With PBEsol on HSE06 geometries, we obtain for interstitial Fe in 4H-SiC in P63mc (4H polytype, charge -1, spin 1/2, about C1 symmetry, nucleus: C with 4 Si at 1.78 to 1.94 Å and 1 Fe at 2.02 Å, 2.02 Å from the atom with the most spin) a carbon-13 contact hyperfine coupling of -3.77 MHz, a ¹³C anisotropic hyperfine parameter b (A∥ = a + 2b) of 3.31 MHz and a Voronoi spin population of the atom of 0.019 electrons. Calculations on O on C's site in C in Fd-3m (charge -1, spin 1/2, about Cs symmetry, nucleus: C with 4 C at 1.53 to 1.55 Å, 2.34 Å from the atom with the most spin) with DD-PBE0 on HSE06 geometries yield a carbon-13 contact hyperfine coupling of 18.8 MHz, a ¹³C anisotropic hyperfine parameter b (A∥ = a + 2b) of 2.23 MHz and a Voronoi spin population of the atom of 0.018 electrons.